Calculated properties

## Ti5Ga2N3 (R-3m), Sn substituting for Ti (site 3 of 3), 20% Sn
r²SCAN results
a-axis length: 3.022 angstrom
c-axis length: 51.26 angstrom
mean dopant–neighbour distance over the 3 closest atoms: 2.740 angstrom
relative change in volume per atom: 10.74 %

## AuCoS2 (P63/mmc)
r²SCAN results
a-axis length: 3.356 angstrom
c-axis length: 13.82 angstrom

## Ta3Nb2V2N7 (P3m1, No. 156), Sn_Nb (site 1 of 2), 25% Sn doping
r²SCAN results
remark: doubtful: the cells may differ in a second way, such as a distortion that only some of them made, so their differences needn't come from the stated change
a-axis length: 2.909 angstrom
c-axis length: 20.18 angstrom
mean dopant–neighbour distance over the 6 closest atoms: 2.665 angstrom
relative change in volume per atom: 3.401 %

## Nb2Mo3 (C2/m, No. 12)
r²SCAN results
a-axis length: 13.15 angstrom
b-axis length: 4.529 angstrom
c-axis length: 2.794 angstrom
density: 9.541 g/cm^3
mean nearest-neighbour (NN) spacing: 2.717 angstrom
conventional-cell β: 97.92 degrees

## Pb5Cd2Se2Te5 (Cm, No. 8), As_Te (site 4 of 5), 1 in every 15 substituted
r²SCAN results
remark: doubtful: the cells may differ in a second way, such as a distortion that only some of them made, so their differences needn't come from the stated change
a-axis length: 7.903 angstrom
b-axis length: 4.363 angstrom
relative change in volume per atom: 0.892 %

## Ti2MoBi (P4/mmm, No. 123)
PBEsol results
a-axis length: 3.435 angstrom
c-axis length: 5.977 angstrom

## PrCu2Ge2 (I4/mmm)
PBEsol results
a-axis length: 4.082 angstrom
c-axis length: 10.16 angstrom
measured: a = 4.154, c = 10.206 Å (CeAl2Ga2 type)

## Zr2Sn2S7Se (P3m1, No. 156), Br_S (site 5 of 7), 14.3% Br doping
r2SCAN+D3(BJ) results
a-axis length: 3.676 angstrom
c-axis length: 24.07 angstrom
mean dopant–neighbour distance over the 3 closest atoms: 2.787 angstrom
relative change in volume per atom: 0.898 %

## MgCd4Te5 (R3m), S substituting for Te (site 5 of 5), 1 in 20
r²SCAN results
a-axis length: 4.603 angstrom
c-axis length: 56.21 angstrom
mean dopant–neighbour distance over the 4 closest atoms: 2.590 angstrom
relative change in volume per atom: -1.681 %

## Sr2Mg5Ag5 (Pmmm, No. 47)
r²SCAN results
a-axis length: 4.649 angstrom
b-axis length: 5.975 angstrom
c-axis length: 10.11 angstrom
density: 4.942 g/cm^3
mean nearest-neighbour (NN) spacing: 2.944 angstrom
Sr–neighbour distance averaged over the 18 closest atoms: 3.643 angstrom

## MgCd2Te3 (P3m1, No. 156)
r²SCAN results
a-axis length: 4.619 angstrom
c-axis length: 22.57 angstrom

## Cd2HgS3 (P1, No. 1)
r²SCAN results
a-axis length: 5.898 angstrom
b-axis length: 7.215 angstrom
c-axis length: 8.332 angstrom

## BaNb5O8 (P4/m, No. 83)
r²SCAN results
a-axis length: 6.626 angstrom
c-axis length: 4.118 angstrom

## Sn5Ge4Si3 (Cm)
r²SCAN results
a-axis length: 15.76 angstrom
b-axis length: 4.210 angstrom
c-axis length: 10.13 angstrom

## Ta2Mn3Ge (R-3m, No. 166)
r²SCAN results
a-axis length: 4.910 angstrom
c-axis length: 11.99 angstrom

## Ca2AuGa (Fm-3m, No. 225), Al_Ga, 1 in every 8 substituted
r²SCAN results
a-axis length: 7.263 angstrom
mean dopant–neighbour distance over the 8 closest atoms: 3.181 angstrom
relative change in volume per atom: 0.342 %

## Rb2SeBr4 (I4/mmm, No. 139), Te_Br, 1 in every 16 substituted
HSE06 results
a-axis length: 7.889 angstrom
c-axis length: 9.207 angstrom
mean distance between the dopant and the closest atom: 2.458 angstrom
relative change in volume per atom: 2.445 %

## ordered Zr0.75Hf0.25O2 (Pmm2, No. 25)
PBEsol results
a-axis length: 3.579 angstrom
b-axis length: 7.155 angstrom
c-axis length: 5.165 angstrom

## CaMgAg6 (Pmm2, No. 25), Pb_Ag (site 3 of 4), 1 in every 24 substituted
PBEsol results
a-axis length: 4.832 angstrom
b-axis length: 5.980 angstrom
c-axis length: 5.148 angstrom
mean dopant–neighbour distance over the 12 closest atoms: 3.041 angstrom
relative change in volume per atom: 1.823 %

## rhombohedral aluminum carbide (R-3m, No. 166), aluminum-site vanadium (4-fold site), 1 in every 36 substituted
HSE06 results
a-axis length: 3.339 angstrom
c-axis length: 24.90 angstrom
mean dopant–neighbour distance over the 4 closest atoms: 2.058 angstrom
relative change in volume per atom: 0.284 %

## Ca3STe2 (P63/mmc, No. 194)
HSE06 results
a-axis length: 4.294 angstrom
c-axis length: 22.07 angstrom
density: 3.840 g/cm^3
mean nearest-neighbour (NN) spacing: 3.066 angstrom
shortest interatomic distance d_min: 3.001 angstrom

## La2Au7Al3 (P2/m, No. 10), Si_Al (next to 2 Al and 6 Au), 1 in every 6 substituted
r²SCAN results
a-axis length: 5.810 angstrom
b-axis length: 4.469 angstrom
c-axis length: 9.303 angstrom
mean dopant–neighbour distance over the 8 closest atoms: 2.796 angstrom
relative change in volume per atom: -0.368 %

## HfZr3Sb2As2 (P3m1, No. 156)
r²SCAN results
a-axis length: 3.926 angstrom
c-axis length: 13.31 angstrom

## In3B2P2As3 (Cm), Si substituting for As (next to 1 B), 1 in 9
r²SCAN results
a-axis length: 20.72 angstrom
b-axis length: 3.739 angstrom
c-axis length: 5.437 angstrom
mean distance between the dopant and the closest atom: 2.032 angstrom
relative change in volume per atom: -1.101 %

## α-molybdenum trioxide, Pd_Mo, 25% Pd doping
r2SCAN+rVV10 results
remark: doubtful
a-axis length: 13.47 angstrom
relative change in volume per atom: -1.484 %

## CrRh2Se4 (P-1, No. 2)
r²SCAN results
a-axis length: 3.669 angstrom
b-axis length: 6.510 angstrom
c-axis length: 6.695 angstrom

## K3NbO2S2 (Fmm2)
HSE06 results
a-axis length: 9.357 angstrom
b-axis length: 10.36 angstrom
c-axis length: 9.155 angstrom
density: 2.292 g/cm^3
mean nearest-neighbour (NN) spacing: 2.290 angstrom
mean S NN distance: 2.341 angstrom

## ZrMoCN (P3, No. 143), Nb_Zr (3-fold site), 1 in every 9 substituted
r²SCAN results
a-axis length: 5.337 angstrom
c-axis length: 5.891 angstrom
mean dopant–neighbour distance over the 3 closest atoms: 2.117 angstrom
relative change in volume per atom: -0.694 %

## PtIn2 (Fm-3m), Ta substituting for In, 3.12% Ta
r²SCAN results
a-axis length: 6.397 angstrom
mean dopant–neighbour distance over the 4 closest atoms: 2.603 angstrom
relative change in volume per atom: -0.315 %

## VSn4S3Se7 (P3m1)
rVV10 results
a-axis length: 3.817 angstrom
c-axis length: 29.57 angstrom

## Ca2RhPt3Si4 (C222, No. 21), Sc_Ca, 1 in every 6 substituted
r²SCAN results
a-axis length: 5.775 angstrom
b-axis length: 5.772 angstrom
c-axis length: 10.12 angstrom
mean dopant–neighbour distance over the 16 closest atoms: 3.168 angstrom
relative change in volume per atom: -1.061 %

## Y4In2O (P21/m, No. 11), P_O, 1 in every 4 substituted
r²SCAN results
a-axis length: 6.343 angstrom
b-axis length: 6.861 angstrom
c-axis length: 9.314 angstrom
mean dopant–neighbour distance over the 4 closest atoms: 2.694 angstrom
relative change in volume per atom: 1.241 %